DFT results

Within transition-state theory on HSE06-D3(BJ)//r2SCAN+rVV10 (no better than guessing on published processes), the initial uptake of (tert-butyl)phosphine with no inhibitor on bare Si0.5Ge0.5(100), with buckled dimers (p(2×2)) versus amorphous SiO2 with 4.1 OH per nm² (precursor pressure of 10 Pa) (remark: r2SCAN+rVV10 missed its lab check on sticking probabilities; first steps on ideal surfaces, not a film's selectivity; one patch of a glass that a learned potential made; the limits are for a further step that takes 1 s or no time; the slab has a lower form; this approach missed its lab check on selectivity; uptake on SiO2 may be too low; uptake on bare SiGe may be too low) is found to have a lower limit of log10 of the uptake rate on bare SiGe over that on SiO2 (400 °C) of 15.7, a lower limit of log10 of the uptake rate on bare SiGe over that on SiO2 (500 °C) of 12.1, a lower limit of log10 of the uptake rate on bare SiGe over that on SiO2 (600 °C) of 9.3, a upper limit of log10 of the uptake rate on bare SiGe over that on SiO2 (400 °C) of 20.4, a upper limit of log10 of the uptake rate on bare SiGe over that on SiO2 (500 °C) of 18.4 and a upper limit of log10 of the uptake rate on bare SiGe over that on SiO2 (600 °C) of 16.8.